Within r2SCAN+rVV10, a single bromine atom on a suspended single-layer 1H-MoS₂ membrane with one sulfur atom missing from its upper side (at the transition state for passing through) (remark: bonds of the sheet break open) is found to have a net spin moment of 1 μB, a size of the largest atomic moment that opposes the main one (in its PAW sphere) of 0.29 μB and a size of the largest atomic moment (in its PAW sphere) of 0.68 μB. Within r2SCAN+rVV10, a Cl atom (in Cl4Hf; bonded to Hf, and to Zn of the surface) of reacted HfCl4 (turned into Cl4H2HfS (with H2S from the slab, on S and Zn)) on zinc-blende ZnS(110) with as many H₂S as top-layer Zn, one in three dissociated to SH and H (coverage 0.82 per nm²) (remark: the surface is metastable, as it has a lower form; other products may be lower) is found to have a bond length Cl-Hf of 2.54 Å, a bond length Cl-Zn (to the surface) of 2.44 Å and a height above the adsorbate-free surface's top heavy atom of -0.2 Å. Within r2SCAN + T-matrix and Boltzmann transport, La on B's site in zinc-blende BP [F-43m] (charge +1, 1 unpaired electron, La relaxed off the site, no free-carrier scattering, 1e20 defects/cm³) (remark: this method missed its lab check on dopants that give free carriers; leaves out scattering by the defect's spin or reorientation; rough, as its electronic state depends on the k-points; rough, as an atom is too loosely held to be harmonic) is found to have a lattice thermal conductivity at 300 K (with only the defect's mass change) of 131 W/(m K) and a lattice thermal conductivity at 300 K (with only the defect's force-constant change) of 127 W/(m K). The calcium-vacancy pair (CaAl–VAl) in α-Al₂O₃ [R-3c, No. 167] (charge -2) was studied in r²SCAN (remark: such values missed their lab check, which had only other elements), where its initial-state Al 2p binding-energy shift from the perfect crystal (one atom 0.9 Å from the defect's centre) equals -0.99 eV and its initial-state Al 2p binding-energy shift from the perfect crystal (one atom 5.0 Å from the defect's centre) equals 0.11 eV. Sc-doped antipolar orthorhombic Pbca HfO₂ with 12.5% Sc on the cation sites and 3.12% charge-compensating O vacancies on the O sites (clamped to the polar phase's (111) plane at -2% biaxial strain, in its own lowest orientation, one quasi-random Hf28Sc4O62 cell) was studied in r²SCAN (remark: not checked against measurements), where its shortest edge of the pseudocubic cell equals 4.999 Å, its middle edge of the pseudocubic cell equals 5.055 Å and its longest edge of the pseudocubic cell equals 5.167 Å. A germanium–oxygen divacancy (VGe–VO) in alpha-quartz GeO₂ [P3₁21, No. 152] (charge +1, spin 1/2, about C1 symmetry, nucleus: Ge with 4 O at 1.74 to 1.75 Å, 4.42 Å from the atom with the most spin) was studied in DD-PBE0 on HSE06 geometries, where its quadrupole coupling eQVzz/h of ⁷³Ge equals 7.12 MHz and its net spin on the atom (in its Voronoi cell) equals 0.000 electrons. Within HSE06 on r2SCAN geometries, a Zn atom (with a share of the trapped electrons; neighbours O at 1.93, 1.99 and 2.00 Å; nearest metal Zn at 2.43 Å; 2.31 Å from the defect) at interstitial H (charge -1; as a hydroxyl; nearest metals Zn at 2.0 Å, Zn at 2.3 Å, Zn at 2.5 Å, Zn at 2.5 Å and Zn at 2.8 Å) in amorphous ternary oxide containing indium and zinc in a mole ratio of 1 to 5 (remark: such values missed their lab check; a learned potential made the glass; it may ionize in a larger cell; metals trap two of the electrons, and in HSE06 such forms are almost never as stable as charge +1) is found to have a quadrupole coupling C_Q of ⁶⁷Zn of 9.8 MHz and a field-gradient asymmetry η of 0.39. Within r2SCAN+rVV10, Sc single atom + V_S(top) in free-standing 1T-HfS₂ monolayer (remark: not checked against measurements; may not be converged) is found to have a barrier to pass through the sheet from where it lands (from above) of 2.55 eV and a barrier to pass through the sheet from where it lands (from below) of 2.67 eV. Within HSE06, phosphorus incorporated on the magnesium sublattice (PMg) in cubic ordered Mg₀.₇₅Cd₀.₂₅Te [P-43m, No. 215] (an ordered alloy, with the pure elements as reservoirs) (remark: not checked against measurements) is found to have a formation energy with Fermi level at valence band top (charge -2) of 8.79 eV. An ordered monolayer of the phosphonic acid C4H11O3P (R-PO(OH)2 → RPO3H* + H*, R = butyl, H* on a surface anion) on adsorbate-free rutile-type TiO₂(110) (2.61 molecules per nm², 1 per cell) was studied in rev-vdW-DF2 (remark: this kind of calculation missed its lab check; sensitive to the slab's thickness; such tilts were far too large), where its tilt of the tails from the surface normal equals 88 degrees. Within r²SCAN, the magnesium-nitrogen pair (MgZr–NO) in monoclinic O₂Zr [P2₁/c, No. 14] (charge 0, at a 3-fold site of O, C1 symmetry, atom: the defect's N, with 1 O, 2 Zr and 1 Mg as neighbours) is found to have a single-atom (Einstein) wavenumber (stiffest axis, with all other atoms held) of 799 cm-1, a single-atom (Einstein) wavenumber (middle axis, with all other atoms held) of 542 cm-1 and a single-atom (Einstein) wavenumber (softest axis, with all other atoms held) of 377 cm-1. The (100) surface of NiSi2 [Fm-3m] (fluorite-type structure, 16.2 Å slab, with a stepped cut in a cell of 5.38 × 5.38 Å, for the outermost Ni atom) was studied in r²SCAN, where its Bader charge equals -0.57 e and its shortest Ni-Si distance equals 2.218 Å.